When CoCu₃La₄ (space group Pmm2) is calculated with r2SCAN, the magnetic moment is 0.04 μB per atom.
When CsLi2OsCl8 (space group P-1) is calculated with r2SCAN+rVV10, the magnetic moment is 0.00 μB per atom.